We ran DFT (r2SCAN) on cubic BaSrAg2 (Fm-3m, cubic) and found that its 5d-projected local density of states at the Fermi level per eV per barium atom is 1.37, its 4d-projected local density of states at the Fermi level per eV per strontium atom is 0.78 and its 4d-projected local density of states at the Fermi level per eV per silver atom is 0.032.
When monoclinic La8NiAu2 (C2/m, monoclinic) is calculated with DFT (r2SCAN), the 5d-projected local density of states at the Fermi level per eV per lanthanum atom is 0.84, the 4f-projected local density of states at the Fermi level per eV per lanthanum atom is 0.11, the 3d-projected local density of states at the Fermi level per eV per nickel atom is 0.46 and the 5d-projected local density of states at the Fermi level per eV per gold atom is 0.060.
We ran DFT (r2SCAN) on tetragonal LaPt2CuGa (I-4m2, tetragonal) and found that its 5d-projected local density of states at the Fermi level per eV per lanthanum atom is 0.44, its 4f-projected local density of states at the Fermi level per eV per lanthanum atom is 0.082, its 5d-projected local density of states at the Fermi level per eV per platinum atom is 0.27, its 3d-projected local density of states at the Fermi level per eV per copper atom is 0.13, its 4s-projected local density of states at the Fermi level per eV per gallium atom is 0.080 and its 4p-projected local density of states at the Fermi level per eV per gallium atom is 0.50.
When Cu2HgSnSe4 (Pmn21) is calculated with r2SCAN+rVV10, the 3d-projected local density of states at the Fermi level per eV per copper atom is 0.010, the 5d-projected local density of states at the Fermi level per eV per mercury atom is 0.001, the 5s-projected local density of states at the Fermi level per eV per tin atom is 0.00, the 5p-projected local density of states at the Fermi level per eV per tin atom is 0.00 and the 4p-projected local density of states at the Fermi level per eV per selenium atom is 0.007.
We ran DFT (r2SCAN) on tetragonal MgPt6Sn (P4/mmm, tetragonal) and found that its 5d-projected local density of states at the Fermi level per eV per platinum atom is 0.85, its 5s-projected local density of states at the Fermi level per eV per tin atom is 0.073 and its 5p-projected local density of states at the Fermi level per eV per tin atom is 0.19.
We ran DFT (r2SCAN) on tetragonal Ca2Cu3AuSn4 (P-4m2, tetragonal) and found that its 3d-projected local density of states at the Fermi level per eV per calcium atom is 0.28, its 3d-projected local density of states at the Fermi level per eV per copper atom is 0.10, its 5d-projected local density of states at the Fermi level per eV per gold atom is 0.12, its 5s-projected local density of states at the Fermi level per eV per tin atom is 0.066 and its 5p-projected local density of states at the Fermi level per eV per tin atom is 0.46.
When orthorhombic Sr3PtAg (Cmmm, orthorhombic) is calculated with DFT (r2SCAN), the 4d-projected local density of states at the Fermi level per eV per strontium atom is 0.26, the 5d-projected local density of states at the Fermi level per eV per platinum atom is 0.033 and the 4d-projected local density of states at the Fermi level per eV per silver atom is 0.010.
When orthorhombic MgGaSn2 (Cmmm, orthorhombic) is calculated with DFT (r2SCAN), the 4s-projected local density of states at the Fermi level per eV per gallium atom is 0.12, the 4p-projected local density of states at the Fermi level per eV per gallium atom is 0.26, the 5s-projected local density of states at the Fermi level per eV per tin atom is 0.083 and the 5p-projected local density of states at the Fermi level per eV per tin atom is 0.42.
When hexagonal Zr5Ga (P-62m, hexagonal) is calculated with DFT (r2SCAN), the 4d-projected local density of states at the Fermi level per eV per zirconium atom is 0.79, the 4s-projected local density of states at the Fermi level per eV per gallium atom is 0.025 and the 4p-projected local density of states at the Fermi level per eV per gallium atom is 0.22.
When rhombohedral Hf2In2C (R-3m, rhombohedral) is calculated with DFT (r2SCAN), the 5d-projected local density of states at the Fermi level per eV per hafnium atom is 0.44, the 5s-projected local density of states at the Fermi level per eV per indium atom is 0.038, the 5p-projected local density of states at the Fermi level per eV per indium atom is 0.29 and the 2p-projected local density of states at the Fermi level per eV per carbon atom is 0.057.
When cubic Sc12Fe6Al (Im-3, cubic) is calculated with DFT (r2SCAN), the 3d-projected local density of states at the Fermi level per eV per scandium atom is 0.83, the 3d-projected local density of states at the Fermi level per eV per iron atom is 0.62 and the 3p-projected local density of states at the Fermi level per eV per aluminum atom is 0.32.
When tetragonal ScTaFe2 (P4/mmm, tetragonal) is calculated with DFT (r2SCAN), the 3d-projected local density of states at the Fermi level per eV per scandium atom is 0.11, the 5d-projected local density of states at the Fermi level per eV per tantalum atom is 0.19 and the 3d-projected local density of states at the Fermi level per eV per iron atom is 0.36.
When orthorhombic Mg5Pt6Sb (Immm, orthorhombic) is calculated with DFT (r2SCAN), the 5d-projected local density of states at the Fermi level per eV per platinum atom is 0.20, the 5s-projected local density of states at the Fermi level per eV per antimony atom is 0.062 and the 5p-projected local density of states at the Fermi level per eV per antimony atom is 0.51.
We ran DFT (r2SCAN) on orthorhombic Ti3GeN (Cmcm, orthorhombic) and found that its 3d-projected local density of states at the Fermi level per eV per titanium atom is 0.70, its 4s-projected local density of states at the Fermi level per eV per germanium atom is 0.008, its 4p-projected local density of states at the Fermi level per eV per germanium atom is 0.13 and its 2p-projected local density of states at the Fermi level per eV per nitrogen atom is 0.034.
When Cu5AgZn6 (Cmmm) is calculated with DFT (r2SCAN), the 3d-projected local density of states at the Fermi level per eV per copper atom is 0.065, the 4d-projected local density of states at the Fermi level per eV per silver atom is 0.035 and the 3d-projected local density of states at the Fermi level per eV per zinc atom is 0.006.
When monoclinic VNi2PdPt (P21/m, monoclinic) is calculated with DFT (r2SCAN), the 3d-projected local density of states at the Fermi level per eV per vanadium atom is 1.06, the 3d-projected local density of states at the Fermi level per eV per nickel atom is 0.65, the 4d-projected local density of states at the Fermi level per eV per palladium atom is 0.36 and the 5d-projected local density of states at the Fermi level per eV per platinum atom is 0.36.
We ran DFT (r2SCAN) on orthorhombic Ag4AuZn3 (Pmm2, orthorhombic) and found that its 4d-projected local density of states at the Fermi level per eV per silver atom is 0.040, its 5d-projected local density of states at the Fermi level per eV per gold atom is 0.067 and its 3d-projected local density of states at the Fermi level per eV per zinc atom is 0.004.
We ran DFT (r2SCAN) on cubic TaFeRuGe (F-43m, cubic) and found that its 5d-projected local density of states at the Fermi level per eV per tantalum atom is 0.19, its 3d-projected local density of states at the Fermi level per eV per iron atom is 0.45, its 4d-projected local density of states at the Fermi level per eV per ruthenium atom is 0.32, its 4s-projected local density of states at the Fermi level per eV per germanium atom is 0.013 and its 4p-projected local density of states at the Fermi level per eV per germanium atom is 0.14.
We ran DFT (r2SCAN) on VCo2B4 (Immm) and found that its 3d-projected local density of states at the Fermi level per eV per vanadium atom is 0.72, its 3d-projected local density of states at the Fermi level per eV per cobalt atom is 0.54 and its 2p-projected local density of states at the Fermi level per eV per boron atom is 0.064.
When rhombohedral Y2Zn2Te (R-3m, rhombohedral) is calculated with DFT (r2SCAN), the 4d-projected local density of states at the Fermi level per eV per yttrium atom is 1.35, the 3d-projected local density of states at the Fermi level per eV per zinc atom is 0.017, the 5s-projected local density of states at the Fermi level per eV per tellurium atom is 0.008 and the 5p-projected local density of states at the Fermi level per eV per tellurium atom is 0.084.
We ran DFT (r2SCAN) on ScHfPd2 (P4/mmm) and found that its 3d-projected local density of states at the Fermi level per eV per scandium atom is 0.80, its 5d-projected local density of states at the Fermi level per eV per hafnium atom is 1.19 and its 4d-projected local density of states at the Fermi level per eV per palladium atom is 0.25.
We ran DFT (r2SCAN) on rhombohedral IrPtCu2 (R-3m, rhombohedral) and found that its 5d-projected local density of states at the Fermi level per eV per iridium atom is 1.69, its 5d-projected local density of states at the Fermi level per eV per platinum atom is 0.75 and its 3d-projected local density of states at the Fermi level per eV per copper atom is 0.36.
We ran DFT (r2SCAN) on hexagonal Mg3CuAg2In3 (P-62m, hexagonal) and found that its 3d-projected local density of states at the Fermi level per eV per copper atom is 0.070, its 4d-projected local density of states at the Fermi level per eV per silver atom is 0.033, its 5s-projected local density of states at the Fermi level per eV per indium atom is 0.083 and its 5p-projected local density of states at the Fermi level per eV per indium atom is 0.44.
We ran r2SCAN+U on orthorhombic Ca2Ni2O5 (Pbam, orthorhombic) and found that its 3d-projected local density of states at the Fermi level per eV per calcium atom is 0.017, its 3d-projected local density of states at the Fermi level per eV per nickel atom is 0.18 and its 2p-projected local density of states at the Fermi level per eV per oxygen atom is 0.36.